DFT results

cubic AuSb2 (Pa-3), bismuth dopant on an antimony site, 6.25% Bi-doped
functional: SCAN
mean density of states in a window of roughly ±0.4 eV centred on E_F: 0.412 states/eV per atom

trigonal MoTaS2Se2 (P3m1), chlorine dopant on a selenium site (next to 3 Mo), 1 in every 8 substituted
functional: rev-vdW-DF2
mean density of states in a window of roughly ±0.4 eV centred on E_F: 0.496 states/eV per atom

tetragonal Al4RhIr (I4/mmm)
functional: PBE+rVV10L
mean density of states in a window of roughly ±0.4 eV centred on E_F: 0.362 states/eV per atom

monoclinic NbSSe (Pm), neutral interstitial hydrogen, 36-atom supercell
functional: PBE+D3(BJ)
remark: doubtful: it relaxed to a cell whose proportions differ from the given one's by over 8%
mean density of states in a window of roughly ±0.4 eV centred on E_F: 0.594 states/eV per atom

cubic Ti3Sb (Pm-3n), neutral missing antimony atom, 32-atom supercell
functional: DFT-PBE
remark: doubtful: the average over energy may be far from the value at the Fermi level itself, and can even change the other way
mean density of states in a window of roughly ±0.4 eV centred on E_F: 1.536 states/eV per atom

hexagonal PdCu2Rh3 (P-62m)
functional: revPBE
mean density of states in a window of roughly ±0.4 eV centred on E_F: 1.460 states/eV per atom
spin polarisation near the Fermi level: -12.17 %
maximum site-projected spin moment: 0.352 μB

Ti3CN2 (P-3m1), neutral Ti vacancy (next to 6 N), 24-atom cell
functional: DFT-PBE
mean density of states in a window of roughly ±0.4 eV centred on E_F: 0.252 states/eV per atom

orthorhombic TiThB4 (Cmmm), lutetium dopant on a thorium site, 1 in every 4 substituted
functional: r²SCAN+SOC
mean density of states in a window of roughly ±0.4 eV centred on E_F: 0.330 states/eV per atom

beta-MoGe2 (I4/mmm), Bi substituting for Ge, 1 in 18
functional: PW91
mean density of states in a window of roughly ±0.4 eV centred on E_F: 0.297 states/eV per atom

W, substitutional copper impurity, 1 in every 32 substituted
functional: DFT-PBEsol
mean density of states in a window of roughly ±0.4 eV centred on E_F: 0.476 states/eV per atom

Au (Fm-3m)
functional: SCAN
mean density of states in a window of roughly ±0.4 eV centred on E_F: 0.296 states/eV per atom
orientationally averaged unscreened plasma frequency: 9.053 eV
⟨ρλ⟩ (orientational average): 8.453 10⁻¹⁶ Ω m²
measured: plasma energy = 9.01 eV (unscreened Drude value)

orthorhombic CuAl2 (Cmcm), mercury dopant on an aluminum site (next to 8 Al and 4 Cu), 1 in every 24 substituted
functional: r²SCAN+D4
mean density of states in a window of roughly ±0.4 eV centred on E_F: 0.308 states/eV per atom